| compound | space group | case | functional | remark | classical activation energy for hole capture at charge -3, from the CC diagram [eV] |
|---|---|---|---|---|---|
| wurtzite gallium nitride | P63mc, No. 186 | pair made of a lithium-for-gallium substitution and a fluorine interstitial defect, overall spin moment 1 μB when the defect charge is -2, 0 μB when it is -3 | HISS | the pair isn't bound at some charges; from an extrapolated curve; such barriers missed their lab check, and real ones can be far lower | 1.09 |